DFT results

- Bi$_2$MnTiO$_6$ (R3): r²SCAN+U bulk modulus 94 GPa
- Nb$_5$C$_4$N (I4/m): r2SCAN bulk modulus 306 GPa
- RbCu$_3$O$_2$ (P$\bar{3}$m1): r2SCAN bulk modulus 21 GPa
- Ca3YO4 (P-31m): r2SCAN bulk modulus 85 GPa
- BaLa$_2$ZnS$_5$ (I4/mcm): PBEsol bulk modulus 64 GPa
- Cs$_2$SiICl$_3$ (Pnma): r²SCAN+rVV10 bulk modulus 12 GPa
- MnFe$_2$O$_5$ (Cc): r²SCAN+U bulk modulus 199 GPa
- ZrNiSn half-Heusler: r2SCAN bulk modulus 132 GPa